Mg14FeSnSi8O32 [P-1] by r2SCANh (remark: the magnetic order is undecided) → net magnetization 0.07 μB per atom
CaMn3Al9 [C2/m] by DFT-r2SCAN → net magnetization 0.00 μB per atom
Sr6SnO8 [Fm-3m] by DFT-r2SCAN → net magnetization 0.00 μB per atom
Sr24Sb7(BO3)8As [P-3m1] by r2SCANh → net magnetization 0.00 μB per atom
ScHf3N4 [C2/m] by DFT-r2SCAN → net magnetization 0.00 μB per atom
Y2MnSe4 [Fd-3m] by r2SCAN+U → net magnetization 0.00 μB per atom
Sr16Al24PO48Se3 [F-43m] by DFT-r2SCAN (remark: the magnetic order is undecided) → net magnetization 0.01 μB per atom
Cd3W(H2PO3)8·4H2O [P1] by r2SCAN+rVV10 (remark: the magnetic order is undecided) → net magnetization 0.03 μB per atom